Calculated properties

According to HSE06, MnRh2Ge4 in #123 has a mean density of states in a window of roughly ±0.4 eV centred on EF of 0.249 states/eV per atom.
According to SevenNet-0 (machine-learned potential), AgIn2Bi in #160 has a lowest Γ-point phonon frequency excluding acoustic modes (imaginary reported as negative) of 42.10 1/cm.
At the PBEsol level, Hf3Sn2O10 in R-3m shows a mh* (harmonic average over directions) of 1.030 mₑ.
At the HSE06+BSE level, Zn3V2O8 in #166 shows a binding energy Eb of the lowest-energy direct exciton of 0.972 eV, an E_opt (first bright exciton) of 3.677 eV and a refractive index at 589 nm including excitonic effects of 2.195.
At the MACE-MPA-0 (machine-learned potential) level, NiPdIn2 in #25 (+1% biaxial strain parallel to (001)) shows an average volume per atom of 17.0 Å³ per atom.
According to vdW-DF2, Rb4KH5 in R-3m has a theoretical band gap Eg of 3.01 eV.
According to HSE06, Hf2IrPtCu2Al2 in P-4m2 (on the lattice of Ti2IrPtCu2Al2) has a mean density of states in a window of roughly ±0.2 eV centred on EF of 0.366 states/eV per atom.
According to LDA, O in #136 has an average volume per atom of 14.9 Å³ per atom.